CsBa₂Co₂F₁₁ (space group No. 119) / r2SCAN+U / volume: 17 Å³ per atom
Ba₂GaSe₄ (space group No. 11) / r2SCAN+rVV10 / plasma frequency: 2.99 eV / rms Fermi velocity: 11.7 ×10⁵ m/s / resistivity times mean free path: 64.2 ×10⁻¹⁶ Ω m² / lowest plasma frequency: 0.13 eV / highest plasma frequency: 5.17 eV / resistivity times mean free path along best axis: 21.4 ×10⁻¹⁶ Ω m²
Ca2MnVO6 (space group P21/m) / r2SCAN+U / volume: 11 Å³ per atom
BiCu2GaSe4 (space group I-42m) / r2SCAN+rVV10 / formation energy: -0.4 eV per atom
Ba₃In₆Sn₅ (space group No. 59) / r²SCAN / states at Fermi level with spin-orbit coupling: 0.32 per eV per atom
LaTaON2 (space group P1) / r²SCAN / nearest neighbours (Ta–N): 1.91 Å / nearest neighbours (Ta–O): 2.08 Å / nearest neighbours (La–O): 2.39 Å / nearest neighbours (La–N): 2.48 Å
CrSb2F (space group I4/mmm) / r²SCAN / colour CIELAB (L*): 80 / colour CIELAB (a*): 2 / colour CIELAB (b*): 2 / colour CIELAB (C*): 3
LaIrH₆ (space group No. 166) / r²SCAN / formation energy: -0.5 eV per atom
MnPa₂S₆ (space group No. 58) / r2SCAN+rVV10 / mean Bader basin volume (Mn): 11.2 Å³ / mean Bader basin volume (Pa): 18.8 Å³ / mean Bader basin volume (S): 28.8 Å³
YMg₂Al₆ (space group No. 191) / r²SCAN / interband ε2 (0.5 eV): 115 / interband ε2 (0.75 eV): 39 / interband ε2 (1 eV): 30 / interband ε2 (1.25 eV): 43 / interband ε2 (1.5 eV): 42 / interband ε2 (2 eV): 34
Cs2GeO2S (space group C2/m) / r2SCAN+rVV10 / electron mass (at 16° from the normal to the bc plane): 0.33 m_e / electron mass (along b): 0.49 m_e / electron mass (at 16° from c): 0.52 m_e
Pd₈Si₂Se (space group No. 12) / r²SCAN / colour CIELAB (L*): 79 / colour CIELAB (a*): 1 / colour CIELAB (b*): 4 / colour CIELAB (C*): 4
Zr₃Zn (space group No. 51) / r²SCAN / plasma frequency: 2.87 eV / rms Fermi velocity: 3.06 ×10⁵ m/s / resistivity times mean free path: 20.0 ×10⁻¹⁶ Ω m² / lowest plasma frequency: 1.87 eV / highest plasma frequency: 3.34 eV / resistivity times mean free path along best axis: 15.3 ×10⁻¹⁶ Ω m²
Ca₂GaTaO₆ (space group No. 12) / r²SCAN / bulk over shear modulus: 2.01 / longitudinal sound speed: 7.11 km/s / transverse sound speed: 3.89 km/s / mean sound speed: 4.34 km/s / Debye temperature: 571 K / minimum lattice thermal conductivity: 1.6 W/(m K)
CsBiZnTe3 (space group Cmcm) / HSE / calculated band gap: 0.9 eV
K2La2US6 (space group C2/m) / r2SCAN+rVV10 / formation energy: -2.1 eV per atom
PrCo₄B₄ (space group No. 86) / r²SCAN / nearest neighbours (B–B): 1.79 Å / nearest neighbours (Co–B): 1.98 Å / nearest neighbours (Pr–B): 2.82 Å
C₇H₇NS₅ (space group No. 14) / r2SCAN+rVV10 / mean Bader charge (C): -0.07 e / mean Bader charge (H): 0.09 e / mean Bader charge (N): -1.33 e / mean Bader charge (S): 0.24 e
Ba2GeBi5 (space group I4mm) / r2SCAN+rVV10 / absorption of a small sphere in water (400 to 700 nm): 14 μm²/μm³ / absorption of a small sphere in water (700 to 1350 nm): 4.5 μm²/μm³
La12Ni6Zn (space group Im-3) / r²SCAN / interband ε2 (0.5 eV): 93 / interband ε2 (0.75 eV): 67 / interband ε2 (1 eV): 54 / interband ε2 (1.25 eV): 37 / interband ε2 (1.5 eV): 28 / interband ε2 (2 eV): 16
Rb₂ZnGeCl₆ (space group No. 148) / r2SCAN+rVV10 shifted to the HSE06 gap / onset of direct absorption at 1 per μm: 3.61 eV / calculated onset above band gap: 0.89 eV / onset of direct absorption at 10 per μm: 3.61 eV / direct absorption at 589 nm: 0.00 per μm / efficiency of an ideal solar cell 0.5 μm thick by direct absorption: 0.6 %
Y3Pd2Zn3 (space group P-62m) / r²SCAN / unscreened plasma energy of free electrons: 3.72 eV / least unscreened plasma energy over polarisations: 2.94 eV / lowest plasmon: 13.08 eV / plasmonic quality −ε1/ε2 at 633 nm: 0.57 / sunlight absorbed by an opaque piece: 35 % / daylight through a 10 nm film: 34 %
CsCu(SO₄)₂ (space group No. 2) / HSE / calculated least direct gap: 2.24 eV / calculated band gap with spin-orbit coupling: 2.20 eV
YbThSi₂O₇ (space group No. 5) / r²SCAN / energy above hull: 49 meV/atom / cohesive energy: 6.77 eV/atom / density: 6.24 g/cm³ / formation energy with spin-orbit coupling: -3.383 eV/atom
Cs₂MnO₄ (space group No. 62) / r2SCAN+U / formation energy: -1.7 eV per atom
Na2MgThTe4 (space group P2/m) / r2SCAN+rVV10 / hole mass (at 8° from a): 0.39 m_e / hole mass (along b): 2.3 m_e / hole mass (at 8° from the normal to the ab plane): 2.8 m_e
HfZrAuIn (space group No. 99) / r²SCAN / volume: 20 Å³ per atom
YRu₂RhGa₄ (space group No. 166) / r²SCAN / formation energy: -0.6 eV per atom
Li₄BeCl₆ (space group No. 9) / r2SCAN shifted to the HSE06 gap / refractive index at long wavelengths: 1.63 / electronic permittivity: 2.64 / refractive index at 589 nm: 1.64 / birefringence at long wavelengths: 0.003 / birefringence at 589 nm: 0.003 / Abbe number: 53
PdPtZnGa (space group No. 216) / r²SCAN / states at the Fermi level: 0.36 per eV per atom
VRh₃Pt₁₂ (space group No. 123) / r²SCAN / sizes of spin moments (with spin-orbit coupling, V): 1.44 μB / sizes of spin moments (with spin-orbit coupling, Rh): 0.29 μB / sizes of spin moments (with spin-orbit coupling, Pt): 0.13 μB / net spin moment (with spin-orbit coupling): 0.77 μB per formula unit
Ti5Co4Ga (space group P4/mmm) / r²SCAN / states at the Fermi level per eV per atom of its element (Ti 3d): 0.69 / states at the Fermi level per eV per atom of its element (Co 3d): 0.16 / states at the Fermi level per eV per atom of its element (Ga 4s): 0.005 / states at the Fermi level per eV per atom of its element (Ga 4p): 0.052